DFT results

We ran LDA on a neutral Cd-on-Te antisite (CdTe) (next to 2 Cd and 2 Zn) in tetragonal Cd4ZnSeTe4 in I-4m2 (30-atom simulation cell, with respect to the elemental phases) (remark: doubtful: it includes the strain energy of another functional's geometry) and found that its formation energy E_f is 3.17 eV.